Calculated properties

amorphous Al2O3 surface at a coverage of 7.2 OH per nm², N atom (bonded to 2 C and W; accepting an H bond from O) of intact adsorbed W(NtBu)2(NMe2)2, adsorption density 0.45 nm⁻² by HSE06 ΔSCF on r2SCAN+rVV10 geometries (remark: not checked against measurements; one small patch, and a learned potential made the glass; the surface is metastable, as it has a lower form; at best metastable, as a reacted form is lower) → N 1s chemical shift referenced to N bonded to 2 C and W in gaseous bis(tert-butylimido)bis(dimethylamido)tungsten -0.53 eV